Simulation summary

* RuCu₅O₄ (space group P-1): DFT (r2SCAN) average volume per atom 11 Å^3/atom